According to GGA-PBE, Sc_Ba in cesium barium hafnium sulfide Cs2BaHfS4 (P-3m1, no. 164) (1 of 4 replaced) has an electronic density of states near the Fermi level (within about 0.4 eV) of 0.634 states/eV per atom. According to GGA-PBEsol, Au_Pd in full-Heusler GeLiPd2 (1 of 16 replaced) has an electronic density of states near the Fermi level (within about 0.4 eV) of 0.442 states/eV per atom.